formula, space group, system, theory, remark, result
LiIrS2, P3m1, -, PET-OMat-S (machine-learned potential), -, c11 144.6 GPa; c12 79.77 GPa; c13 44.00 GPa; c33 72.42 GPa; c44 -57.28 GPa
CaLaNi2Si4, Amm2, under biaxial strain of +1% in the (100) plane, HSE06, -, calculated band gap 0.00 eV
BaGaAlSe4, P4/nbm, under biaxial strain of +1.5% in the (001) plane, optPBE-vdW, -, strain energy 2.219 meV/atom; average in-plane stress (tensile positive) 0.787 GPa
Sn4SiGe3, P3m1, -, r²SCAN, -, density of electronic states g(E) within roughly 0.2 eV on either side of the Fermi level 0.014 states/eV per atom
BaSrCu2Sb2, Imm2, -, rev-vdW-DF2, doubtful: it includes the strain energy of another functional's geometry, heat of formation -0.68 eV/atom
KRbTe, F-43m, -, WC, without LO-TO splitting, highest Γ-point phonon frequency 99 cm^-1
GaAl2B2P5, R3m, -, mTASK, doubtful, effective mass of electrons 0.38 m_e
InAl2As2P, Pm, -, GGA-PBEsol, -, bulk modulus B 71 GPa
HfNbSi, Ima2, -, BEEF-vdW, -, heat of formation -0.67 eV/atom
Mg2Cd4S3Se3, P3m1, -, PBEsol+D3, -, calculated minimum vertical band gap 1.270 eV
Ba3Mg2Cu2As4, P-3m1, -, GGA-PBEsol, -, Voigt–Reuss–Hill shear modulus 36.47 GPa; Hill-averaged Young's modulus 89.44 GPa; c11 106.6 GPa; c12 33.11 GPa; c13 30.24 GPa
B2PN, P-4m2, -, MACE-MPA-0 (machine-learned potential), doubtful: it relaxed to a cell whose proportions differ from the given one's by over 8%, Voigt–Reuss–Hill shear modulus 89.44 GPa; Hill-averaged Young's modulus 227.6 GPa; c11 241.8 GPa; c12 58.35 GPa; c13 177.4 GPa; c33 376.5 GPa
La3YS4, Cmmm, -, GGA-PBEsol, -, heat of formation -2.22 eV/atom
ZrNi6Al, P4/mmm, pressure: 8 GPa, AM05, -, density of electronic states g(E) within roughly 0.2 eV on either side of the Fermi level 0.710 states/eV per atom
SrAgGa3, I4mm, -, GGA-PBEsol, without LO-TO splitting, highest Γ-point phonon frequency 198 cm^-1
Cd2MgSeTe2, P3m1, -, PET-OMAD-S (machine-learned potential), without LO-TO splitting, highest Γ-point phonon frequency 286 cm^-1